First-principles data

Al(acac)Cl2 adsorbed on Al-terminated θ-CuAl2(001), acac: acetylacetonate | rev-vdW-DF2 (remark: an adsorbate has partly split) | minimum Al(ads)-Al(surf) bond distance 2.69 Å | d_min(O–Al), adsorbate O to surface Al 1.86 Å | d_min(C–Al), adsorbate C to surface Al 2.17 Å | d_min(Cl–Al), adsorbate Cl to surface Al 2.24 Å | longest C-C bond length in the adsorbate 1.52 Å | length of the longest Al-O bond within the adsorbed species 1.90 Å
Al(MeCp)I2 adsorbed on Al/Sc-terminated Al3Sc(111) | rev-vdW-DF2 | minimum Al(ads)-Al(surf) bond distance 2.58 Å | d_min(Al–Sc), adsorbate Al to surface Sc 3.19 Å | d_min(C–Sc), adsorbate C to surface Sc 2.65 Å | d_min(I–Sc), adsorbate I to surface Sc 3.05 Å | longest C-C bond length in the adsorbate 1.49 Å | d(Al–C) in the adsorbate 2.09 Å
Al(CH3CH(CH2)CH3) adsorbed on Al-terminated Al3Ta(110) | rev-vdW-DF2 | minimum Al(ads)-Al(surf) bond distance 2.60 Å | d_min(Al–Ta), adsorbate Al to surface Ta 2.65 Å | d(Al–C) in the adsorbate 1.98 Å | longest C-C bond length in the adsorbate 1.54 Å
AlH(N(CH3)3) adsorbed on Al-terminated RuAl(100) | rev-vdW-DF2 | minimum Al(ads)-Al(surf) bond distance 2.52 Å | d_min(Al–Ru), adsorbate Al to surface Ru 2.93 Å | d_min(H–Al), adsorbate H to surface Al 1.79 Å | d(Al–N) in the adsorbate 2.17 Å | d(C–N) in the adsorbate 1.48 Å | d(Al–H) in the adsorbate 1.75 Å